Formula, System, Method, Remark, ΔΦ [eV]
bare Ni(111), "ordered monolayer of the phosphonic acid C12H11O3P (R-PO(OH)2 → RPO3H* + ½ H2, R = biphenyl-4-yl), 3.85 molecules per nm², 2 per cell", optB88-vdW on rev-vdW-DF2 geometries, this kind of calculation missed its lab check; such changes were mostly too negative; noisy by about 0.05 eV, -1.95